r2SCAN+rVV10 shifted to the HSE06 gap predicts that orthorhombic Cs2PtPo2 in Immm has a RI (long-wavelength limit) of 2.70, an optical dielectric constant of 7.27, a real refractive index (589 nm) of 3.35, a long-wavelength refractive-index anisotropy of 0.833, a Δn(589 nm) of 1.641 and a photon energy hν at the 1 per micron onset of direct absorption of 2.02 eV.

r2SCAN+rVV10 shifted to the HSE06 gap gives trigonal Ra2NH in P-3m1 a RI (long-wavelength limit) of 2.63, an optical dielectric constant of 6.91, a real refractive index (589 nm) of 3.03, a long-wavelength refractive-index anisotropy of 0.005, a Δn(589 nm) of 0.030 and a photon energy hν at the 1 per micron onset of direct absorption of 2.51 eV.

r2SCAN+rVV10 shifted to the HSE06 gap gives Rb4SnGeSe6 in P1 a RI (long-wavelength limit) of 2.10, an optical dielectric constant of 4.41, a real refractive index (589 nm) of 2.23, a long-wavelength refractive-index anisotropy of 0.121, a Δn(589 nm) of 0.132 and an Abbe value of 9.8.

r2SCAN shifted to the HSE06 gap gives RbRh5S8 in C2/m a RI (long-wavelength limit) of 3.60, an optical dielectric constant of 12.9, a real refractive index (589 nm) of 4.83, a long-wavelength refractive-index anisotropy of 0.321, a Δn(589 nm) of 1.206 and a photon energy hν at the 1 per micron onset of direct absorption of 1.75 eV.